Calculated properties

Crystal, Space group, Method, Remark, Result
AlGa3P2N2, Cmm2, AK13, doubtful, hole eff. mass (directional harmonic avg.) 0.374 m_e
MgSrC2O6, R-3, PBEsol, doubtful, hole eff. mass (directional harmonic avg.) 3.680 m_e
ordered Al0.8Ga0.2N, Immm, optB88-vdW, -, hole eff. mass (directional harmonic avg.) 0.676 m_e
Ac2MgO4, I4/mmm, r2SCAN, -, hole eff. mass (directional harmonic avg.) 1.472 m_e
Mg3ZnO2S2, C2, LDA, doubtful, hole eff. mass (directional harmonic avg.) 0.776 m_e
Ag4CsRbP2, I-4m2, PBEsol, -, hole eff. mass (directional harmonic avg.) 0.312 m_e; shear modulus (VRH average) 4.75 GPa; VRH Young's modulus 13.58 GPa; C11 38.77 GPa; C12 14.84 GPa; C13 37.66 GPa
ScLiSTe, R-3m, PBEsol, -, hole eff. mass (directional harmonic avg.) 1.080 m_e; shear modulus (VRH average) 18.17 GPa; VRH Young's modulus 48.87 GPa; C11 71.78 GPa; C12 49.10 GPa
Bi4Se3O4, Amm2, HSE03, doubtful, hole eff. mass (directional harmonic avg.) 0.437 m_e
LiKO, I4/mmm, LDA, doubtful, hole eff. mass (directional harmonic avg.) 3.903 m_e
ordered Ga0.8Al0.2As, Imm2, PBEsol, -, "hole eff. mass (directional harmonic avg.) 0.104 m_e; shear modulus (VRH average) 42.38 GPa; VRH Young's modulus 105.8 GPa; VRH Poisson's ratio 0.248; hardness (Vickers, empirical estimate) 6.400 GPa"
Ca5SeS3Te, Cm, r²SCAN+D4, -, hole eff. mass (directional harmonic avg.) 0.521 m_e
Zn4HgSe3Te2, Imm2, MVS, doubtful, hole eff. mass (directional harmonic avg.) 0.367 m_e
Sn4Si3GeSe12, P1, LDA, -, hole eff. mass (directional harmonic avg.) 0.706 m_e
K2Sr2AsPO8, Amm2, M11-L, doubtful, hole eff. mass (directional harmonic avg.) 7.801 m_e
SnZnAu2S3Se, P1, r2SCAN, doubtful, hole eff. mass (directional harmonic avg.) 0.845 m_e
CdLiCsO2, C2/m, r2SCAN, doubtful, hole eff. mass (directional harmonic avg.) 2.302 m_e
CaKRbH4, I4mm, r2SCAN, doubtful, hole eff. mass (directional harmonic avg.) 2.136 m_e
Sc3Gd3TeO12, R3, PBEsol+U, -, hole eff. mass (directional harmonic avg.) 2.040 m_e; largest local spin magnetic moment μ_spin 6.846 Bohr magnetons
ScCdAsSe, R3m, TPSS, doubtful, hole eff. mass (directional harmonic avg.) 1.722 m_e
Na2HOBr, P21/m, PBEsol, doubtful, hole eff. mass (directional harmonic avg.) 0.893 m_e
Ag2Y2TeSSe2, Cm, PBEsol+SOC, -, hole eff. mass (directional harmonic avg.) 0.363 m_e
Rb2SrCdAs2, P-4m2, LDA, doubtful, hole eff. mass (directional harmonic avg.) 0.861 m_e
Li3PSe4, P-43m, revTPSS, -, hole eff. mass (directional harmonic avg.) 1.724 m_e
MgBeZn2S4, R3m, r2SCAN, -, hole eff. mass (directional harmonic avg.) 0.571 m_e
Hg2BeMgS4, I-42m, TASK, -, hole eff. mass (directional harmonic avg.) 0.460 m_e
AuRb2F5, P4/mmm, HSE06, doubtful, hole eff. mass (directional harmonic avg.) 1.057 m_e
Cd2MgBeTeSe3, Cm, r²SCAN-L, -, hole eff. mass (directional harmonic avg.) 0.389 m_e; enthalpy of mixing ΔH_mix from the P-42m end members BeMgCd2Te4 and BeMgCd2Se4 13.26 meV per atom
Li2TlAlSe4, I-4, r2SCAN, -, hole eff. mass (directional harmonic avg.) 0.544 m_e
Sn2AlLiO6, R3, r2SCAN, doubtful, hole eff. mass (directional harmonic avg.) 2.050 m_e
CdRbPO4, I-4, optB88-vdW, doubtful, hole eff. mass (directional harmonic avg.) 6.364 m_e
Ta2AlLuO8, Imm2, r²SCAN+D3(BJ), -, hole eff. mass (directional harmonic avg.) 1.721 m_e
AlInCaCl2F4, C2, PBEsol, -, hole eff. mass (directional harmonic avg.) 1.076 m_e; shear modulus (VRH average) 7.56 GPa; VRH Young's modulus 20.42 GPa; frequency of the highest optical mode at Γ in the computed cell 601.5 cm^-1; enthalpy of mixing ΔH_mix from the P312 end members CaInAlF6 and CaInAlCl6 -24.02 meV per atom; VRH Poisson's ratio 0.350